Simulation summary

β-Si3N4 in P63/m, Sb on N's site, on the N site with 3 Si neighbours at a mean 1.74 Å, net spin 0 μB at charge +4 and 1 μB at charge +3 by r²SCAN (remark: it has rearranged away from the named sites; an unsure charge correction; one charge would lose its carrier to a band; such barriers missed their lab check, and real ones can be far lower) => classical barrier to hole trapping by the defect in charge state +3, from configuration-coordinate curves 0.55 eV, Marcus activation energy for hole capture by the defect in charge state +3 0.54 eV
o-hafnium oxide in Pca2_1, lutetium substitutional on hafnium, total spin moment of 2 μB in the +1 charge state and 1 μB in the 0 charge state by DD-r²SCAN (remark: the same atoms are lower as another defect; from an extrapolated curve; such barriers missed their lab check, and real ones can be far lower) => classical barrier to hole trapping by the defect in charge state 0, from configuration-coordinate curves 0.02 eV, Marcus activation energy for hole capture by the defect in charge state 0 0.03 eV
alpha-gallium nitride, fluorine substitutional on nitrogen, total spin moment of 1 μB in the +1 charge state and 0 μB in the 0 charge state by r²SCAN (remark: one charge is never the lowest (negative U); such barriers missed their lab check, and real ones can be far lower) => height of the crossing point above the initial-state minimum in the configuration coordinate diagram, electron capture at q = +1 0.08 eV, Marcus barrier for conduction-band electron capture by the +1 charge state 0.07 eV, classical barrier to hole trapping by the defect in charge state 0, from configuration-coordinate curves 0.16 eV, Marcus activation energy for hole capture by the defect in charge state 0 0.21 eV
4H-silicon carbide, pair made of an arsenic substitutional on silicon and a missing carbon atom, hexagonal Si site plus cubic (k) C site, M(q = 0) = 1 μ_B, M(q = -1) = 0 μ_B by r²SCAN (remark: such barriers missed their lab check, and real ones can be far lower) => height of the crossing point above the initial-state minimum in the configuration coordinate diagram, electron capture at q = 0 0.01 eV, Marcus barrier for conduction-band electron capture by the 0 charge state 0.00 eV, Marcus activation energy for hole capture by the defect in charge state -1 1.14 eV
c-silicon, pair made of a silicon vacancy and fluorine at an interstitial site, total spin moment of 1 μB in the 0 charge state and 2 μB in the -1 charge state by HISS (remark: the spin is unsure; from an extrapolated curve; such barriers missed their lab check, and real ones can be far lower) => height of the crossing point above the initial-state minimum in the configuration coordinate diagram, electron capture at q = 0 0.00 eV
IGZO in P2/m, gallium–oxygen divacancy, ordered cation arrangement, at the O site with 2 Ga and 2 Zn nearest neighbours, mean distance 2.03 Å, net magnetization 1 μB in charge state +2 and 2 μB in charge state +1, metastable structure in charge state +1 by HISS (remark: one charge is never the lowest (negative U); from an extrapolated curve; such barriers missed their lab check, and real ones can be far lower) => height of the crossing point above the initial-state minimum in the configuration coordinate diagram, electron capture at q = +2 0.20 eV, Marcus barrier for conduction-band electron capture by the +2 charge state 0.22 eV, Marcus activation energy for hole capture by the defect in charge state +1 0.99 eV